Calculated properties

Cs₂AuBi (Cmcm, no. 63), neutral Au on the Cs site (Au_Cs), supercell size: 32 atoms
functional: PBEsol0
calculated widest gap near the Fermi level: 1.757 eV
calculated gap between filled and empty levels: 1.757 eV

CdHgTe2 (Pm), In substituting for Hg (site 1 of 3), 1 in 6
functional: BEEF-vdW
calculated gap between filled and empty levels: 0.000 eV

RuPtNi2Al2 (P4mm), (110) surface, 9.9 Å film
functional: r2SCAN-L
work function: 4.86 eV

(112̄0)-oriented GaAlNP surface (P3m1, no. 156), 5.2 Å slab
functional: HSE06+D3(BJ)
calculated band gap: 1.97 eV

CsVS₂O₈ (P3̄, no. 147), neutral O vacancy (Vac_O) (4-fold site), supercell size: 36 atoms
functional: PBEsol+DMFT
largest lasting moment of a d shell in the paramagnet: 1.967 μB
largest instantaneous moment of a d shell: 2.149 μB

RbKMn₂F₆ (I4̄2m, no. 121)
functional: DD-RSH-CAM
remark: not the ground state
net moment: 1.00 μB/atom

(010)-oriented Bi₃AsS₃ surface (P2₁/m, no. 11), 4.1 Å slab
functional: DFT-HSE06
mean distance to the nearest neighbour: 2.598 Å
distance between the film's outermost nuclei: 2.360 Å
shortest distance between two atoms: 2.533 Å

Sc3IrO (Cmcm)
functional: DFT-r2SCAN
lattice constant a: 3.301 Å
lattice constant b: 11.52 Å
lattice constant c: 8.477 Å

GaF3 (R-3c), (10-10) surface, 4.3 Å film
functional: HISS
remark: doubtful: the cells may differ in a second way, such as a distortion that only some of them made, so their differences needn't come from the stated change
electron affinity: 4.29 eV

Hf₂AlGe₄ (P4̄m2, no. 115), Zn dopant on an Al site (Zn_Al), with 25% zinc
functional: r2SCAN+SOC
density of states within about 0.4 eV of the Fermi level: 0.286 states/eV per atom

L12 TiPt₃, Ta dopant on a Ti site (Ta_Ti), 1-in-8 replacement
functional: r2SCAN+SOC
density of states within about 0.4 eV of the Fermi level: 0.834 states/eV per atom

chalcopyrite silver gallium selenide (I4̄2d, no. 122)
functional: DFT-PBEsol
bulk modulus: 60 GPa
experiment: bulk modulus 59.8 GPa (chalcopyrite)

Cs4RhO4 (I4/m), (100) surface, 17.2 Å film
functional: sX-LDA
remark: not the ground state
electron affinity: 1.24 eV

GaAl4NAs4 (Cm), neutral N vacancy, 50-atom cell
functional: DFT-HSE06
calculated gap between filled and empty levels: 0.455 eV
net spin moment of the cell: 1 μB
largest spin moment on one atom: 0.050 μB

Hf6C5O (C2/m), neutral C vacancy (site 2 of 3), 36-atom cell
functional: DFT-HSE06
density of states within about 0.4 eV of the Fermi level: 0.169 states/eV per atom

(110)-oriented Zr₂PdGa surface (P4/mmm, no. 123), 10.7 Å slab
functional: DFT-r2SCAN
work function: 3.85 eV

La₈Ru₃Pt₂ (P1̄, no. 2), neutral Pt on the Ru site (Pt_Ru) (6-fold site), 26 atoms per supercell, pure elements as reference
functional: vdW-DF2
remark: doubtful: it includes the strain energy of another functional's geometry
defect formation energy: -1.54 eV

Hf₄Ni₃P₈ (P4̄m2, no. 115)
functional: PBEsol+DMFT
largest lasting moment of a d shell in the paramagnet: 0.051 μB
largest instantaneous moment of a d shell: 0.979 μB

NbW₃Se₅Te₃ (Cm, no. 8), neutral Se vacancy (V_Se) (site 1 of 5), 24 atoms per supercell, pure elements as reference
functional: r2SCAN-L
remark: doubtful: it includes the strain energy of another functional's geometry
defect formation energy: 3.10 eV

cobalt(II) fluorosulfate (CoS₂O₆F₂) (P3̄, no. 147), neutral F vacancy (V_F), supercell size: 33 atoms
functional: rMS-RPBEl
remark: doubtful
calculated widest gap near the Fermi level: 1.141 eV

Ni5In (Cmmm), (100) surface, 3.6 Å film
functional: DFT-HSE06
net moment: 0.76 μB/atom

Cs₂IrClBr₅ (I4mm, no. 107), neutral Cs vacancy (V_Cs), 36 atoms per supercell, pure elements as reference
functional: DFT (LDA)
remark: doubtful: it includes the strain energy of another functional's geometry
defect formation energy: 5.62 eV

sodium hexafluoroiridate(IV) (Na₂IrF₆) (P3̄1m, no. 162)
functional: DFT-PBEsol
density of states within about 0.4 eV of the Fermi level: 0.572 states/eV per atom
spin polarisation near the Fermi level: -58.97 %
largest spin moment on one atom: 0.553 μB

(112̄0)-oriented Ba₂SnTe₃ surface (P3̄m1, no. 164), 7.1 Å slab
functional: DFT (LDA)
ionization energy: 3.59 eV